Simulation summary

Crystal; Case; Method; Remark; Stable charge state at the VBM of amorphous Si3N4 [e]; q at EF = E_CBM of amorphous Si3N4 [e]
Sn replacing Si near the interface of a SiO2 overlayer on Si3N4; 1.2 Å into the amorphous SiO2 from interface 2, at a site bonded to 1 N + 3 O; TASK; "one site in one model; shallow levels aren't counted"; 0.00; -2